Calculated properties

A15 AuTa<sub>3</sub>
functional: r²SCAN-L
mean density of states in a window of roughly ±0.4 eV centred on E<sub>F</sub>: 1.111 states/eV per atom

AlNi<sub>4</sub>Hf<sub>2</sub>Mg (space group P-3m1, trigonal), (10-10) face, 10.7 Å thick
functional: r2SCAN meta-GGA
mean nearest-neighbour distance: 2.449 angstrom
extent of the slab's atomic coordinates along the surface normal: 9.374 angstrom
minimum distance between any two atoms: 2.366 angstrom

InPd<sub>2</sub>Th<sub>2</sub> (space group P4/mbm, tetragonal), Ga<sub>In</sub> center, 1 of 6 replaced
functional: r²SCAN+SOC
mean density of states in a window of roughly ±0.4 eV centred on E<sub>F</sub>: 0.645 states/eV per atom

BaZrF6 (space group Cmme), (110) surface, 6.3 Å film
functional: r2SCAN meta-GGA
surface energy σ: 0.37 J/m^2

ZrAg<sub>3</sub>NaSe<sub>3</sub>S (space group R3m, rhombohedral)
functional: Hartree-Fock
computed E<sub>gap</sub>: 7.56 eV

Sn<sub>2</sub>CdPb<sub>3</sub>Se<sub>6</sub> (space group P1, triclinic), Bi<sub>Pb</sub> center (site 1 of 3), 1 of 6 replaced
functional: GGA-PBEsol
remark: doubtful
substitution energy E<sub>sub</sub>: 0.71 eV

Ga<sub>2</sub>TiZr<sub>2</sub> (space group C2/m, monoclinic)
functional: N12
mean density of states in a window of roughly ±0.4 eV centred on E<sub>F</sub>: 0.969 states/eV per atom

AlAgBaH<sub>6</sub> (space group F-43m, cubic)
functional: vdW-DF
mean density of states in a window of roughly ±0.4 eV centred on E<sub>F</sub>: 0.043 states/eV per atom

Al12GeP7As2Sb2 (space group P1), far pair
functional: SevenNet-0 (machine-learned potential)
pair association energy (negative favors association): -0.074 eV

SnNiSb (space group Pmn2<sub>1</sub>, orthorhombic), (010) face, 10.9 Å thick
functional: HSE06 hybrid DFT
remark: doubtful: it includes the strain energy of another functional's geometry
surface energy σ: 1.28 J/m^2

half-Heusler ZnLiAs, (110) face, 8.3 Å thick
functional: rev-vdW-DF2
CBM depth below vacuum: 3.38 eV

Al<sub>7</sub>Cu<sub>5</sub>Zr (space group C2, monoclinic), V<sub>Cu</sub><sup>×</sup> center (next to 7 Al and 3 Cu), 26-atom host supercell, chemical potentials taken from the elemental phases
functional: OFR2
remark: doubtful: it includes the strain energy of another functional's geometry
E<sub>f</sub>: 0.98 eV